Simulation summary

| Compound | Symmetry | System | Theory | Remark | Result |
|---|---|---|---|---|---|
| CoIr4Ga5 | No. 123 | - | r²SCAN | - | sizes of spin moments (with spin-orbit coupling, Co) 1.10 μB |
| VCrMn2 | No. 123 | - | r²SCAN | - | energy of formation -0.1 eV/atom |
| CrOF3 (chromium oxytrifluoride) | No. 76 | - | r2SCAN+U | - | electrons per atom (filled shells, Cr 3d) 3.7; band centre from the valence band top (filled shells, Cr 3d) -3.82 eV; electrons per atom (filled shells, O 2p) 4.2; band centre from the valence band top (filled shells, O 2p) -3.28 eV; electrons per atom (filled shells, F 2p) 5.5; band centre from the valence band top (filled shells, F 2p) -3.12 eV |
| Ba2CuTaS6 | P-3m1 | - | HSE | - | calculated band gap 0.3 eV |
| Ru2TaSn | No. 139 | - | r²SCAN | metallic, and in good metals electrons carry most of the heat | bulk over shear modulus 2.28; longitudinal sound speed 5.45 km/s; transverse sound speed 2.87 km/s; mean sound speed 3.20 km/s; Debye temperature 379 K; minimum lattice thermal conductivity 0.98 W/(m K) |
| ScRu2RhGa4 | No. 166 | - | r²SCAN | - | interband ε2 (0.5 eV) 19; interband ε2 (0.75 eV) 21; interband ε2 (1 eV) 24; interband ε2 (1.25 eV) 22; interband ε2 (1.5 eV) 22; interband ε2 (2 eV) 19 |
| Sc6Ru7Al16 | No. 225 | - | r²SCAN | - | shear modulus 76.4 GPa; Young's modulus 194 GPa; Poisson ratio 0.27; density 5.01 g/cm³; hydrostatic bulk modulus 140 GPa; universal anisotropy index 0.46 |
| TiTa2NbB4 | No. 25 | - | r²SCAN | - | bulk modulus 273 GPa |
| Sc2HfVO6 | No. 146 | - | r2SCAN+U | - | net moment 0.0 μB/atom |
| Rb2CaMnI6 | No. 148 | - | r2SCAN+U+rVV10 | - | volume 41 Å³/atom |
| Rh3In2Se2 | No. 166 | - | r²SCAN | - | nearest neighbours (Rh–Se) 2.39 Å; nearest neighbours (Rh–In) 2.84 Å |
| ZnPtRh2O6 | No. 65 | - | r²SCAN | - | magnetisation 0.17 T; spin polarisation at Fermi level -75 % |
| Na3ErTm2S6 | No. 12 | - | HSE | 4f levels left out | calculated band gap 3.3 eV |
| BaSrIr | No. 11 | Mössbauer signal from 193Ir nuclei | r2SCAN+rVV10 | - | isomer shift against Ir metal (Ir) 2.39 mm/s |
| Mg30FeAlO32 | No. 123 | - | r2SCAN+U | - | other spins edge below the valence band top 1.13 eV; other spins edge above the conduction band bottom 0.03 eV |
| YSc3C2S2 | No. 156 | - | r²SCAN | - | volume 16 Å³/atom |
| Mn2ZnN | No. 12 | - | r²SCAN | - | elastic constant (C44) 73.3 GPa; elastic constant (C55) 75.8 GPa; elastic constant (C66) 75.0 GPa; elastic constant (C15) -25.1 GPa; elastic constant (C25) 18.3 GPa; elastic constant (C35) -10.0 GPa |
| Zr3Tc2Cu | P4/mmm | - | r²SCAN | - | reflectance (450 nm) 55 %; reflectance (550 nm) 50 %; reflectance (633 nm) 48 %; reflectance (650 nm) 47 % |
| CaMgMnCl6 | P42nm | - | r2SCAN+U | - | electron density of states mass 7.7 m_e; effective density of conduction states at 300 K 5.4e+20 per cm³; distance to the next conduction band of its spin 0.00 eV; hole density of states mass 20 m_e; effective density of valence states at 300 K 2.3e+21 per cm³; distance to the next valence band of its spin 0.00 eV |
| Mg3In11 | Immm | - | r²SCAN | - | absorption of a small sphere in water (400 to 700 nm) 5.2 μm²/μm³; absorption of a small sphere in water (700 to 1350 nm) 1.5 μm²/μm³ |
| Ag2CuPdCl6 | No. 1 | - | r2SCAN+U+rVV10 | - | energy above hull 47 meV/atom; density 4.44 g/cm³ |
| Au4Br3Cl | Cmm2 | - | r2SCAN+rVV10 shifted to the HSE06 gap | - | refractive index at long wavelengths 2.40; electronic permittivity 5.75; refractive index at 589 nm 2.55; birefringence at long wavelengths 0.108; birefringence at 589 nm 0.178; onset of direct absorption at 1 per μm 3.02 eV |
| TaRhIrZn | No. 119 | - | r²SCAN | - | nearest neighbours (Rh–Zn) 2.69 Å; nearest neighbours (Ta–Ir) 2.69 Å; nearest neighbours (Ta–Rh) 2.69 Å |
| KEuIrH6 | No. 216 | - | r²SCAN | - | elastic constant (C11) 69.3 GPa; elastic constant (C12) 23.4 GPa; elastic constant (C44) 20.2 GPa |